Simulation summary

With DFT-r2SCAN, we obtain for Bi5S8 (F-43m) (remark: doubtful: the cell's symmetry or starting geometry may have kept it from a lower structure) a near-Fermi-level density of states (DOS, window half-width ≈ 0.4 eV) of 0.296 states/eV per atom.

With LDA+SOC, we obtain for tetragonal Nb5Se2 (I4/mmm, No. 139) a near-Fermi-level density of states (DOS, window half-width ≈ 0.4 eV) of 0.744 states/eV per atom.

With DFT-PBEsol, we obtain for Li substituting for Zn in MgZnSn (Cmc21) (1 in 8) a near-Fermi-level density of states (DOS, window half-width ≈ 0.4 eV) of 0.260 states/eV per atom.

Calculations on trigonal NbVInC (P-3m1, No. 164) with OFR2 yield a near-Fermi-level density of states (DOS, window half-width ≈ 0.4 eV) of 0.586 states/eV per atom.

Calculations on a neutral P vacancy in trigonal In3PAs2 (P-3m1, No. 164) (24-atom cell) with DFT-r2SCAN yield a near-Fermi-level density of states (DOS, window half-width ≈ 0.4 eV) of 0.346 states/eV per atom.

Calculations on a neutral Ge vacancy (site 1 of 2) in tetragonal La8Ge5As (I-4, No. 82) (28-atom cell) with DFT-PBEsol yield a near-Fermi-level density of states (DOS, window half-width ≈ 0.4 eV) of 0.816 states/eV per atom.

With rev-vdW-DF2, we obtain for a neutral Se vacancy (4-fold site) in tetragonal Co9Se8 (I4/mmm, No. 139) (34-atom cell) a near-Fermi-level density of states (DOS, window half-width ≈ 0.4 eV) of 0.766 states/eV per atom, a degree of spin polarisation around EF of -15.04 %, a net spin magnetization integrated over the cell of 4.477 μB and a largest atomic spin magnetic moment of 1.303 μB.

Calculations on Ga substituting for B in BaIr2BP (I4mm) (1 in 5) with r²SCAN+SOC yield a near-Fermi-level density of states (DOS, window half-width ≈ 0.4 eV) of 0.268 states/eV per atom.

With DFT-PBEsol, we obtain for a neutral In vacancy (next to 3 In and 2 Zn) in BaZnIn6 (P4/mmm) (32-atom cell) a near-Fermi-level density of states (DOS, window half-width ≈ 0.4 eV) of 0.327 states/eV per atom.

With optB88-vdW, we obtain for tetragonal Ba2MgAg7 (P-4m2, No. 115) a near-Fermi-level density of states (DOS, window half-width ≈ 0.4 eV) of 0.400 states/eV per atom.

Calculations on Pt at the Au position (next to 3 Bi, 2 In and 3 Sn) in rhombohedral Au5In5Sn2Bi3 (R3m, No. 160) (20% Pt) with r²SCAN+SOC yield a near-Fermi-level density of states (DOS, window half-width ≈ 0.4 eV) of 0.364 states/eV per atom.

Calculations on a neutral Ag vacancy in tetragonal WPd2Ag (P4/mmm, No. 123) (32-atom cell) with DFT-PBEsol yield a near-Fermi-level density of states (DOS, window half-width ≈ 0.4 eV) of 0.571 states/eV per atom.

With DFT-HSE06, we obtain for a neutral Ca vacancy (site 1 of 3) in tetragonal ordered Sr0.25Ca0.75Au (P4/mmm, No. 123) (32-atom cell) a near-Fermi-level density of states (DOS, window half-width ≈ 0.4 eV) of 0.533 states/eV per atom.

Calculations on orthorhombic W2TiMoSe8 (Pmm2, No. 25) with rVV10 yield a near-Fermi-level density of states (DOS, window half-width ≈ 0.4 eV) of 0.375 states/eV per atom.

With MS-B86bl, we obtain for hexagonal BaRh2In9 (P6/mmm, No. 191) a near-Fermi-level density of states (DOS, window half-width ≈ 0.4 eV) of 0.280 states/eV per atom.

With DFT-r2SCAN, we obtain for ScHfIrPd (F-43m) a near-Fermi-level density of states (DOS, window half-width ≈ 0.4 eV) of 0.601 states/eV per atom.

Calculations on a neutral Ce vacancy in tetragonal CeNi2P2 (I4/mmm, No. 139) (25-atom cell) with HSEsol (remark: doubtful: the average over energy may be far from the value at the Fermi level itself, and can even change the other way) yield a near-Fermi-level density of states (DOS, window half-width ≈ 0.4 eV) of 0.390 states/eV per atom.

Calculations on Sc2AlSi2 (P4/mbm) with AM05 yield a near-Fermi-level density of states (DOS, window half-width ≈ 0.4 eV) of 0.383 states/eV per atom.

With MS-B86bl, we obtain for a neutral Hf-on-As antisite (site 2 of 2) in monoclinic Ca3Sc2HfAs6 (C2/m, No. 12) (36-atom cell) a near-Fermi-level density of states (DOS, window half-width ≈ 0.4 eV) of 0.231 states/eV per atom.

With rMS-RPBEl, we obtain for Mg substituting for Ca in CaRhGe3 (I4mm) (1 in 5) a near-Fermi-level density of states (DOS, window half-width ≈ 0.4 eV) of 0.370 states/eV per atom.

Calculations on tetragonal HfTi2C2N (I4mm, No. 107) with DFT-PBEsol yield a near-Fermi-level density of states (DOS, window half-width ≈ 0.4 eV) of 0.260 states/eV per atom.

Calculations on Cd at the In position (site 3 of 5) in monoclinic Au4In5Sn3 (Cm, No. 8) (1 in 15) with EV93 yield a near-Fermi-level density of states (DOS, window half-width ≈ 0.4 eV) of 0.333 states/eV per atom.

With BEEF-vdW, we obtain for W at the Ti position (14-fold site) in tetragonal Ti2Pt2Cu2InAl (P-4m2, No. 115) (1 in 8) (remark: doubtful) a near-Fermi-level density of states (DOS, window half-width ≈ 0.4 eV) of 0.439 states/eV per atom.

Calculations on Y at the Sc position (12-fold site) in trigonal Sc6Sn2Si (P31m, No. 157) (1 in 18) with DFT-r2SCAN yield a near-Fermi-level density of states (DOS, window half-width ≈ 0.4 eV) of 1.167 states/eV per atom.

With r²SCAN+SOC, we obtain for monoclinic HfNi6Ga6 (C2/m, No. 12) a near-Fermi-level density of states (DOS, window half-width ≈ 0.4 eV) of 0.562 states/eV per atom.

With DFT-HSE06, we obtain for a neutral Co vacancy in IrCoCu2Al6 (P3m1) (40-atom cell) a near-Fermi-level density of states (DOS, window half-width ≈ 0.4 eV) of 0.206 states/eV per atom.

With DFT (LDA), we obtain for Bi at the Sb position in monoclinic BaSbAs2 (C2/m, No. 12) (1 in 8) a near-Fermi-level density of states (DOS, window half-width ≈ 0.4 eV) of 0.157 states/eV per atom.

Calculations on tetragonal Ru2RhNi2Al5 (P4mm, No. 99) with rev-vdW-DF2 yield a near-Fermi-level density of states (DOS, window half-width ≈ 0.4 eV) of 0.451 states/eV per atom.

With optB88-vdW, we obtain for D03 WTa3 (Fm-3m, No. 225) a near-Fermi-level density of states (DOS, window half-width ≈ 0.4 eV) of 1.086 states/eV per atom.

With revTPSS, we obtain for Hf substituting for Zr (site 2 of 2) in Zr4TiN5 (R-3m) (25% Hf) a near-Fermi-level density of states (DOS, window half-width ≈ 0.4 eV) of 0.348 states/eV per atom.

With DFT-PBEsol, we obtain for Ir at the Co position in tetragonal CoPtNi2Al4 (P4mm, No. 99) (1 in 4) a near-Fermi-level density of states (DOS, window half-width ≈ 0.4 eV) of 0.428 states/eV per atom, a net spin magnetization integrated over the cell of 0.000 μB and a largest atomic spin magnetic moment of 0.000 μB.

Calculations on a neutral Hf vacancy (site 1 of 6) in monoclinic Hf6TiC5N2 (Cm, No. 8) (42-atom cell) with DFT-PBEsol (remark: doubtful: the average over energy may be far from the value at the Fermi level itself, and can even change the other way) yield a near-Fermi-level density of states (DOS, window half-width ≈ 0.4 eV) of 0.175 states/eV per atom.